First-principles data

compound; symmetry; method; remark; result
MgZnZrO4; Imma; DFT-r2SCAN; -; "occupation n_3d per Zn atom 10; VBM-referenced center of mass of the occupied Zn 3d partial DOS -4.11 eV; occupation n_4d per Zr atom 1.8; VBM-referenced center of mass of the occupied Zr 4d partial DOS -3.12 eV; occupation n_2p per O atom 5.2; VBM-referenced center of mass of the occupied O 2p partial DOS -2.02 eV"
Hg2GeS; No. 160; r2SCAN+rVV10; -; "mean Bader effective charge QB of Hg 0.00 e; mean Bader effective charge QB of Ge 0.77 e; mean Bader effective charge QB of S -0.78 e"
NpOF3; No. 12; r2SCAN+rVV10; -; "magnitude of the Np spin magnetic moment with spin-orbit coupling 1.48 μB; net spin magnetic moment including spin–orbit interaction 1.85 μB per formula unit"
Tl4Pm3YS8; No. 166; r2SCAN+rVV10; 4f levels left out; "ΔE_hull 2 meV per atom; calculated density 6.17 g/cm3; DFT+SOC formation energy -1.669 eV/atom"